First-principles data

| formula | symmetry | system | functional | remark | surface energy σ [J/m2] |
|---|---|---|---|---|---|
| Ca4Pt7Ga6 | Im-3m | (211) surface | r²SCAN | - | 1.2 |
| AlWO₄ | C2/m | (201̄) facet | r²SCAN | - | 1.0 |
| Nb₃Co₃CuInSn₂ | Imm2 | (051) facet, no spin | r²SCAN | may be polar | 2.1 |
| Ga₂GeSe₂ | P3m1 | (112̄0) facet | r2SCAN+rVV10 | - | 0.8 |
| K₂Ba₆Ge₄Te₅ | C2 | (121̄) facet | r2SCAN+rVV10 | - | 0.4 |
| Zr3B4C | R-3m | (10-14) surface | r²SCAN | - | 3.2 |
| Mg₆TiO₈ | C2/m | (001) facet | r²SCAN | - | 1.6 |
| Cd16Be3SnS20 | I-4 | (111) surface | r²SCAN | - | 0.5 |